First-principles data

[rev-vdW-DF2] AgGaSe2 (space group Ibam): mean electron effective mass = 0.34 electron masses
[PBEsol+D3(BJ)-ATM] Xe (space group Im-3m): mean electron effective mass = 0.38 electron masses
[DFT-r2SCAN] Sr5PbS6 (space group P-31m): mean electron effective mass = 1.01 electron masses
[DFT-PBEsol] Zn2SnGeN4 (space group Pmn2_1), +2.25% (010) biaxial strain, out-of-plane dimension fixed: mean electron effective mass = 0.07 electron masses
[GLLB-SC] CaC2 (space group I4/mmm), -3.6% (110) biaxial strain, out-of-plane dimension fixed (remark: doubtful): mean electron effective mass = 0.43 electron masses
[r2SCAN+D3(BJ)] C4H6 (space group C2/m), -0.75% biaxial strain in the (001) plane: mean electron effective mass = 0.67 electron masses
[rev-vdW-DF2] NbF5 (space group P4/n), at p = 1.5 GPa: mean electron effective mass = 2.89 electron masses
[r2SCAN+rVV10] Pb2CdBeTe4 (space group P3m1): mean electron effective mass = 0.56 electron masses
[DFT-PBEsol] SiO2 (space group P1), +2% strain along the [100] axis, no transverse cell relaxation (remark: doubtful: it relaxed to a cell whose proportions differ from the given one's by over 8%): mean electron effective mass = 0.59 electron masses [experiment: SiO2 (amorphous): electron mass 0.5 m_e (film, tunnelling effective mass, thermally grown thin oxide, Fowler-Nordheim tunnelling)]
[DFT-PBEsol] Na2BaNb2O7 (space group I4/mmm): mean electron effective mass = 0.42 electron masses
[HSE06+D3(BJ)] Sn2H2Cl4 (space group P2_1/c): mean electron effective mass = 1.50 electron masses
[DFT-PBEsol] Al4SnSiS2 (space group I-4): mean electron effective mass = 0.33 electron masses